Crystal & Symmetry & Method & Imaginary part of the film's refractive index at 248 nm & Film refractive index at 248 nm \\
\hline
tetragonal ZrLa4N5 & I4, tetragonal & r²SCAN, with independent particles & 1.27 & 2.75 \\
hexagonal NaBC & P63/mmc, hexagonal & r²SCAN with the gap of HSE06, with independent particles & 1.37 & 1.66 \\
ScGe & Cmcm & r²SCAN, with independent particles & 2.56 & 2.26 \\
Nd2PdGe3 & Pmm2 & r²SCAN, with independent particles & 2.32 & 1.90 \\